Formula; System; Method; Remark; Alloy formation energy referenced to the corresponding WMo2S3Se3 and WRe2S3Se3 sheets [meV atom⁻¹]
MoReS3Se3W; nanosheet; LDA; doubtful: it includes the strain energy of another functional's geometry; 23.11